When rhombohedral strontium nickel boride (SrNi12B6) (space group R-3m, #166) (r²SCAN geometry) is calculated with DFT-r2SCAN, the ballistic conductance per area (across the (0001) plane) is 0.531 ×10¹⁵ S/m², the ballistic conductance per area (across the (10-10) plane) is 0.526 ×10¹⁵ S/m², the ballistic conductance per area (across the (11-20) plane) is 0.515 ×10¹⁵ S/m² and the ballistic conductance per area (across the (10-11) plane) is 0.522 ×10¹⁵ S/m².

We ran ωB97M-V//r2SCAN+rVV10 with a CCSD(T) cluster correction on the etch step (*Si)2(*SiH)Si(OH) + HF(g) → (*Si)(*SiH)SiF(OH) + *SiH (HF breaking the Si-Si back bond) on Si(100)-(2×1) with mixed OH/H termination, one OH and one H on every dimer, all OH on a common side of the row (cell area 1.18 nm²) (remark: r2SCAN+rVV10 missed its lab check on barriers) and found that its activation barrier (from the adsorbed state) is 2.04 eV, its transition-state energy (relative to the separated reactants) is 1.40 eV and its reverse barrier is 2.23 eV.

We ran HSE06 ΔSCF on r2SCAN geometries on an O atom (neighbours In at 2.10 Å (which has 5 O), In at 2.11 Å (6 O), In at 2.15 Å (6 O)) in non-crystalline In–Ga–Zn oxide with [In]:[Ga]:[Zn] = 5:1:3 (quenched sample no. 1, free of defects) (remark: not checked against measurements; a learned potential made the glass) and found that its core-level O 1s binding-energy shift (relative to its element's mean in the defect-free film) is -0.60 eV.

We ran a collision-limit estimate on CCSD(T)//PBE0-D3(BJ) on the gas-phase reaction Ir(Me-amd)(cod) → Ir(Me-amd) + cod (Me-amd: N,N'-dimethylacetamidinato, cod: 1,5-cyclooctadiene) (remark: not checked against measurements) and found that its log10 of an upper bound on the high-pressure rate constant in s⁻¹ (200 °C) is -32.7, its log10 of an upper bound on the high-pressure rate constant in s⁻¹ (300 °C) is -23.3 and its log10 of an upper bound on the high-pressure rate constant in s⁻¹ (400 °C) is -16.7.

We ran RPBE//rev-vdW-DF2 on the reaction COH* → OH* + C* on Ni/Si-terminated NiSi(010) (axes b < a < c) (remark: not checked against measurements) and found that its reaction energy (each species adsorbed separately) is -1.07 eV.

We ran PBE0-D3(BJ)//ωB97X-D3(BJ) on the electron-induced loss of a singly charged chlorine cation from gas-phase SiCl2I2 leaving neutral SiClI2 and 2 free electrons (remark: not checked against measurements) and found that its thermochemical threshold energy at 0 K is 17.27 eV.

We ran HSE06 on r2SCAN geometries on a Ga atom (bonded to 5 O; 3.91 Å from the defect) at interstitial H (charge -1; as a hydroxyl; nearest metals Ga at 2.4 Å, Ga at 2.4 Å, In at 2.5 Å, In at 2.6 Å and Ga at 3.0 Å) in amorphous In-Ga oxide (In:Ga = 1:5) (remark: such values missed their lab check; a learned potential made the glass; metals trap two of the electrons, and in HSE06 such forms are almost never as stable as charge +1) and found that its quadrupole coupling C_Q of ⁷¹Ga is 6.9 MHz.

When Ge-doped wurtzite Al0.75Sc0.25N with Ge on 12.5% of cation sites and charge-compensating vacancies on 4.17% of cation sites (fully relaxed, single Al28Sc12Ge6N48 SQS) is calculated with r2SCAN+rVV10, the volume per cation site is 22.66 Å³, the c/a ratio is 1.545 and the mean internal parameter u is 0.3979.